DFT results

Task: estimate the r2SCAN+rVV10 result for CaLaP (I4/mmm).
Answer: mean Ca Bader volume 15.1 Å³, mean La Bader volume 27.5 Å³ and mean P Bader volume 33.3 Å³

Q: What does r2SCAN+rVV10 give for BaSr2S3 (P-3m1, trigonal)?
A: The mean Ba Bader volume is 26.8 Å³, the mean Sr Bader volume is 19.2 Å³ and the mean S Bader volume is 36.2 Å³.

Task: estimate the r²SCAN result for LiP (P212121).
Answer: mean Li Bader volume 3.7 Å³ and mean P Bader volume 28.3 Å³

Q: What does r²SCAN give for MnCu5Zn8 (C2, monoclinic)?
A: The mean Mn Bader volume is 13.3 Å³, the mean Cu Bader volume is 13.3 Å³ and the mean Zn Bader volume is 13.6 Å³.